Computed values

- ordered BaSe₀.₇₅S₀.₂₅ [R-3m, no. 166]: r2SCAN+rVV10 electron density of states mass 1.0 m_e, effective density of conduction states at 300 K 2.7e+19 per cm³, distance to the next conduction band 0.68 eV, hole mass 0.98 m_e, hole density of states mass 2.0 m_e, effective density of valence states at 300 K 7e+19 per cm³
- SrCu(CO₃)₂ [P-1, no. 2]: r2SCAN+U other spins edge below the valence band top 0.20 eV, other spins edge above the conduction band bottom 3.14 eV
- CoCN₂ (cobalt cyanamide) [P6₃/mmc, no. 194]: HSE06 calculated band gap 3.2 eV
- SrGaSn [P-6m2, no. 187]: r2SCAN field gradient Vzz (Sr) 1.82 ×10²¹ V/m², field gradient's asymmetry (Sr) 0.00, quadrupole coupling size (Sr) 13.4 MHz, highest NQR line (Sr) 2.23 MHz, field gradient Vzz (Ga) -1.00 ×10²¹ V/m², field gradient's asymmetry (Ga) 0.00
- LaIr₂Al₃ [Cmcm, no. 63]: r2SCAN mean Bader charge (La) 1.45 e, mean Bader charge (Ir) -3.20 e, mean Bader charge (Al) 1.65 e
- TaVMn₂ [P4/mmm, no. 123]: r2SCAN volume 13 Å³/atom
- GaVF₆ [R-3, no. 148]: r2SCAN+U electrons per atom (filled shells, F 2p) 5.6, band centre from the valence band top (filled shells, F 2p) -4.63 eV
- Ti8CoGa2 [Immm]: r2SCAN electrons per atom (filled shells, Ti 3d) 2.9, band centre from the Fermi level (filled shells, Ti 3d) -1.47 eV, electrons per atom (filled shells, Co 3d) 7.8, band centre from the Fermi level (filled shells, Co 3d) -2.64 eV, electrons per atom (filled shells, Ga 4s) 1.2, band centre from the Fermi level (filled shells, Ga 4s) -6.97 eV
- C₁₈H₁₄N₄ [P-1, no. 2]: r2SCAN+rVV10 nearest neighbours (C–H) 1.08 Å, nearest neighbours (C–N) 1.33 Å, nearest neighbours (C–C) 1.34 Å
- Ba₂GeSb₄S₁₀ [P4₂/mbc, no. 135]: r2SCAN+rVV10 electrons per atom (filled shells, Ba 5p) 6.0, band centre from the valence band top (filled shells, Ba 5p) -12.34 eV, electrons per atom (filled shells, Ge 4s) 1.2, band centre from the valence band top (filled shells, Ge 4s) -10.32 eV, electrons per atom (filled shells, Ge 4p) 2.2, electrons per atom (filled shells, Sb 5s) 1.8
- La₂Co₂Te [P6₃/mmc, no. 194]: r2SCAN formation energy -0.7 eV/atom
- RbTl2LaI6 [R3]: r2SCAN+rVV10 electrons per atom (filled shells, La 4f) 0.2, band centre from the valence band top (filled shells, La 4f) -1.03 eV, electrons per atom (filled shells, I 5p) 5.4, band centre from the valence band top (filled shells, I 5p) -1.41 eV